First-principles data

defect chalcopyrite cadmium gallium telluride, uniaxial strain ∥ [001]: -1.5%; PBE; mean transverse strain 0.583 %
HfWTi$_3$C$_5$ (R3m), +3% strain along the [0001] axis, no transverse cell relaxation; PET-OMAD-S (machine-learned potential); energy relative to the unstrained cell 12.25 meV/atom; uniaxial stress, positive in tension 12.44 GPa